{"compound": "Si-site Sb at the (131) twin boundary in the C54 phase of TiSi2", "system": "Γ = 1/0.73 atoms/nm², orthorhombic axes labelled so that a < b < c", "method": "PBEsol", "remark": "not checked against measurements", "change in ideal work of separation per segregant atom, Rice-Wang thermodynamic model, segregant at its most favourable site on either fracture surface (negative if embrittling) [eV]": -1.55}